Simulation summary

Q: What does DFT-r2SCAN give for an O vacancy with added NH near the interface of Al2O3 on Al0.25Ga0.75N(0001) (0.8 Å into the amorphous Al2O3 from interface 1, the Ga face, (0001), of Al0.25Ga0.75N against Al2O3) (remark: one site in one model; shallow levels aren't counted)?
A: The sole stable charge state within the Al₀.₂₅Ga₀.₇₅N band gap is 0.00 e.

Q: What does HISS give for a Ga dangling bond (backed by three N) with added H near the interface of SiO2 on the polar faces of Al0.25Ga0.75N (0.6 Å into the Al0.25Ga0.75N from interface 1, the metal face, (0001), of Al0.25Ga0.75N against SiO2) (remark: one site in one model; shallow levels aren't counted; a lower structure may be missing; a form with H as a separate proton is probably lower)?
A: The sole stable charge state within the Al₀.₂₅Ga₀.₇₅N band gap is 0.00 e.